formula  system  theory  remark  mean ICOHP of the intact back bonds to W before the modification (surface W bonded to 1 I of the added atoms) [eV]  mean ICOHP of the intact back bonds to W after the modification (surface W bonded to 1 I of the added atoms) [eV]
clean W(110) surface after uptake of 7.1 I atoms/nm²  0.85 nm² cell  r2SCAN+rVV10  from a provisional projection  -2.60  -2.50